DFT results

| Crystal | Space group | Method | Result |
|---|---|---|---|
| rhombohedral Al1 Cu3 O6 Sc2 | R-3c | HSE06 hybrid DFT | calculated lowest direct bandgap 3.76 eV |
| monoclinic Hf1 O4 Pb1 | P2/c | HSE06 hybrid DFT | calculated lowest direct bandgap 3.25 eV; calculated band-gap energy (incl. SOC) 3.14 eV |
| Cd2SnO4 | P4122 | HSE06 hybrid DFT | calculated lowest direct bandgap 2.16 eV; calculated band-gap energy (incl. SOC) 2.15 eV |
| tetragonal Ge1 O4 Sr2 | I4/mmm | HSE06 hybrid DFT | calculated lowest direct bandgap 5.01 eV; calculated band-gap energy (incl. SOC) 4.59 eV |